Calculated properties

YInGaAlSb4 (space group Pm)
functional: PET-OMAD-S (machine-learned potential)
volume: 33.0 Å³ per atom

Sn7Se2Te5 (space group C2/m, no. 12)
functional: MACE-MPA-0 (machine-learned potential)
volume: 31.2 Å³ per atom